| Crystal | Case | Functional | Remark | Quadrupole coupling C_Q of ¹⁷O [MHz] | Field-gradient asymmetry η |
|---|---|---|---|---|---|
| amorphous-phase InGaZnO4 | O atom (bonded to 2 In and 1 Ga; 3.49 Å from the defect) at interstitial H (charge +1; as a hydroxyl; nearest metals Zn at 2.5 Å, Zn at 2.5 Å, In at 2.6 Å, In at 2.8 Å and In at 3.1 Å) | DFT-r2SCAN | such values missed their lab check; a learned potential made the glass; includes a lasting rearrangement of the glass | 6.15 | 0.55 |
| amorphous In-Ga-Zn-O (In:Ga:Zn = 1:1:2) | O atom (bonded to 2 In and 1 Zn; 2.58 Å from the defect) at an O vacancy holding two H (charge 0; as two H on metals; the missing O was bonded to 2 In and 2 Zn; nearest metals Zn at 1.8 Å, In at 2.2 Å, In at 2.4 Å, Zn at 3.0 Å and Ga at 3.4 Å) | DFT-r2SCAN | such values missed their lab check; a learned potential made the glass | 4.83 | 0.50 |